tetragonal Ag1 K1 Po1 (space group P4/nmm); r2SCAN+rVV10; electron effective mass: 0.10 m_e
triclinic Co1 Mg1 O3 (space group P1̄); r2SCAN+U; electron effective mass: 8.20 m_e
monoclinic Li4 Ni3 O8 Sn1 (space group C2/m); r2SCAN+U; electron effective mass: 3.20 m_e
Ca3In2Ge3O12 (space group Ia-3d); r2SCAN; electron effective mass: 0.36 m_e
Na2PbBr4 (space group Cmmm); r2SCAN+rVV10; electron effective mass: 0.60 m_e
triclinic C₁₁H₆O₄ (space group P1̄); r2SCAN+rVV10; electron effective mass: 12.00 m_e
tetragonal cadmium sulphide (CdS) (space group I4/m); r2SCAN+rVV10; electron effective mass: 0.22 m_e [experimental value: CdS (hexagonal, P63mc): electron mass 0.21 m_e]
trigonal Cs1 Rb3 S8 W2 (space group P3̄m1); r2SCAN+rVV10; electron effective mass: 1.90 m_e